Computed values

trigonal CaRu2O6(0001) surface [P-31m]
functional: r²SCAN
remark: may be polar
surface energy γ: 1.2 J m-2

ZrCo2Si2 [I4/mmm], (001) surface
functional: r²SCAN
remark: on the Zr side of (001), with the saddle 0.04 eV below the gas
dissociative adsorption barrier of gas-phase H2 (r2SCAN): 0 eV

Pr4N2F [R-3m]
functional: PBEsol
average volume per atom: 20 A^3/atom

CaY5Si6Te18 [P1]
functional: r2SCAN+rVV10
elastic shear modulus: 13 GPa
Young's modulus of elasticity: 32 GPa